Calculated properties

Al2BAs3 (No. 119), +1.5% equibiaxial strain in (001) by PBEsol => calculated band gap 0.69 eV